Computed values

cubic barium fluorozirconate (BaZrF₆) (Fm-3m), -0.75% biaxial strain in the (110) plane by HSE06+BSE → median energy of the optical transitions 9.868 eV
calcite-type gallium orthoborate by DFT-PBEsol → median energy of the optical transitions 10.88 eV